DFT results

Within DFT-PBE, the barium lead titanium oxide BaPbTi2O6 (I4mm) ((110) plane strained biaxially by +1%) is found to have a volume of 14.2 Å³/atom.